BeTe in F-43m, +0.8% biaxial strain in the (111) plane; HLE17; hole effective mass (harmonic mean over directions) 0.364 mₑ
Hf3Si3N8 in R3, +3% equibiaxial strain in (0001); AM05; hole effective mass (harmonic mean over directions) 1.692 mₑ
C6H14N8NiO2 in P2_1/c; rev-vdW-DF2 (remark: doubtful); hole effective mass (harmonic mean over directions) 8.189 mₑ
CB4Cl6O in R3m, 1 GPa; r²SCAN+D3(BJ) (remark: doubtful); hole effective mass (harmonic mean over directions) 5.754 mₑ
C2H3P in Cmc2_1; vdW-DF-cx; hole effective mass (harmonic mean over directions) 2.277 mₑ
α-krypton difluoride; rev-vdW-DF2 (remark: doubtful); hole effective mass (harmonic mean over directions) 3.393 mₑ
LuBiC3N6 in R3, -2% equibiaxial strain in (0001); HSE06 hybrid DFT (remark: doubtful); hole effective mass (harmonic mean over directions) 2.380 mₑ
InBi3STe5 in Cm; DFT-LDA; hole effective mass (harmonic mean over directions) 0.623 mₑ
C4H12F4O2Se2Sn2 in P-1, 0.5 GPa; PBEsol+D3(BJ); hole effective mass (harmonic mean over directions) 2.209 mₑ
Ba5Bi2OSe in P4/mmm; SCAN; hole effective mass (harmonic mean over directions) 0.212 mₑ
α-tungsten trioxide in P4/ncc, uniaxial [001] strain of -0.75%; DFT (PBEsol) (remark: doubtful); hole effective mass (harmonic mean over directions) 1.762 mₑ
C6H10Se6 in C2, 6 GPa; PBEsol+D3; hole effective mass (harmonic mean over directions) 2.127 mₑ
InAl3BP5 in Cm; DFT (PBEsol); hole effective mass (harmonic mean over directions) 0.313 mₑ
Na3Cu3Sb2Se2S6 in P1; DFT (PBEsol); hole effective mass (harmonic mean over directions) 0.621 mₑ
Cs2KYBr6 in Fm-3m, +3.6% biaxial (001) strain at constant perpendicular cell length; r2SCAN meta-GGA (remark: doubtful); hole effective mass (harmonic mean over directions) 2.039 mₑ
davemaoite (calcium metasilicate) in Pm-3m, -2.25% equibiaxial strain in (001); HSE06 hybrid DFT (remark: doubtful); hole effective mass (harmonic mean over directions) 0.868 mₑ
C7H4NiO2S7 in C2/c, at 2 GPa; vdW-DF-cx; hole effective mass (harmonic mean over directions) 2.718 mₑ
Bi2SO5 in P1; mBJ; hole effective mass (harmonic mean over directions) 1.114 mₑ
HfMo2Se8 in P-3m1; rVV10 (remark: doubtful: the gap is so narrow that the bands may be inverted); hole effective mass (harmonic mean over directions) 0.459 mₑ
Ba2ScBiO6 in R-3; WC (remark: doubtful); hole effective mass (harmonic mean over directions) 1.174 mₑ
GaB2N2P in Fmm2; r²SCAN+rVV10; hole effective mass (harmonic mean over directions) 0.891 mₑ
Na2LiAsSe4 in I-4; r2SCAN meta-GGA; hole effective mass (harmonic mean over directions) 1.006 mₑ; median optical transition energy 5.401 eV
LaCO in C2/m; PBEsol+SOC (remark: doubtful); hole effective mass (harmonic mean over directions) 2.144 mₑ
Zn3InAlSe6 in R3, +3% biaxial (0001) strain at constant perpendicular cell length; r²SCAN+D3(BJ); hole effective mass (harmonic mean over directions) 0.541 mₑ
Rb2Se5 in C2/m; MGGAC (remark: doubtful); hole effective mass (harmonic mean over directions) 0.649 mₑ
C6H6N4O2 in P-1, 4 GPa; DFT-LDA (remark: doubtful); hole effective mass (harmonic mean over directions) 4.705 mₑ
Rb2SiH6 in Fm-3m; r2SCAN meta-GGA; hole effective mass (harmonic mean over directions) 1.461 mₑ; G_VRH 10.72 GPa; VRH Young's modulus 27.14 GPa; single-crystal elastic constant C11 32.55 GPa; single-crystal elastic constant C12 12.72 GPa
PbTaNO2 in P4/mmm; LDA (VWN); hole effective mass (harmonic mean over directions) 0.312 mₑ
Rb2CaMgAs2 in P-4m2; DFT-LDA (remark: doubtful); hole effective mass (harmonic mean over directions) 1.045 mₑ
PdS2Br6 in P-1, 8 GPa; TASK (remark: doubtful); hole effective mass (harmonic mean over directions) 0.470 mₑ
As2SO2 in C2; rev-vdW-DF2; hole effective mass (harmonic mean over directions) 0.927 mₑ
LaSeCl in Pmmn, in the unit cell of YSeCl; rev-vdW-DF2 (remark: doubtful); hole effective mass (harmonic mean over directions) 0.552 mₑ